DFT results

Compound, Symmetry, Method, Unscreened Drude plasma frequency ħω_p [eV], Minimum Drude plasma frequency over polarization directions [eV], Lowest volume plasmon energy Ep [eV], Negative of the ratio of the real to the imaginary part of the permittivity at 633 nm, Solar absorptance αs (opaque) [%], Daylight transmission at 10 nm thickness [%]
tetragonal CaSn2Sb, P4/mmm, r2SCAN+rVV10, 7.17, 6.29, 13.61, 1.2, 20, 19